DFT results

According to DFT-r2SCAN, tetragonal Sr₂ZnBiN [P4/mmm, no. 123] has a density of states at the Fermi energy including spin-orbit interaction of 0.11 per eV per atom.

At the DFT-r2SCAN level, rhombohedral Ba₄PuRu₃O₁₂ [R3̄m, no. 166] shows a density of states at the Fermi energy including spin-orbit interaction of 0.19 per eV per atom.

According to r2SCAN+rVV10, RbAgTiTe3 [P21/m] has a density of states at the Fermi energy including spin-orbit interaction of 0.04 per eV per atom.

According to DFT-r2SCAN, trigonal Li₃AmSb₂ [P3̄m1, no. 164] has a density of states at the Fermi energy including spin-orbit interaction of 0.55 per eV per atom.